Calculated properties

Task: estimate the DFT-r2SCAN result for double perovskite Ba2HoSbO6.
Answer: Sb 5p orbital occupancy per atom 1.1, barycentre of the filled part of the Sb 5p band referenced to the valence band edge E_v -4.03 eV, O 2p orbital occupancy per atom 5.1 and barycentre of the filled part of the O 2p band referenced to the valence band edge E_v -1.67 eV

Task: estimate the DFT-r2SCAN result for Cu4 Ge4 U3 [Immm, No. 71].
Answer: U 6d orbital occupancy per atom 2.8, U 6d-band center vs. E_F (occupied states) -3.10 eV, U 5f orbital occupancy per atom 3.0, U 5f-band center vs. E_F (occupied states) -0.58 eV, Cu 3d orbital occupancy per atom 9.7 and Cu 3d-band center vs. E_F (occupied states) -3.42 eV

Task: estimate the r2SCAN+rVV10 result for B2 F8 Mg1 [C2/m, No. 12].
Answer: B 2p orbital occupancy per atom 0.8, barycentre of the filled part of the B 2p band referenced to the valence band edge E_v -4.32 eV, F 2p orbital occupancy per atom 5.6 and barycentre of the filled part of the F 2p band referenced to the valence band edge E_v -2.09 eV

Q: What does DFT-r2SCAN give for Fe1 Mn2 [I4/mmm, No. 139]?
A: The Mn 3d orbital occupancy per atom is 5.7, the Mn 3d-band center vs. E_F (occupied states) is -2.57 eV, the Fe 3d orbital occupancy per atom is 6.7 and the Fe 3d-band center vs. E_F (occupied states) is -2.55 eV.